- gas-phase electron-impact dissociative ionization BH(OH2) + e⁻ → H⁺ + B(OH2) + 2e⁻: CCSD(T)//ωB97X-D3(BJ) (remark: not checked against measurements; a structure keeps a stray imaginary mode; the neutral has a lower form) thermodynamic threshold energy at 0 K 17.18 eV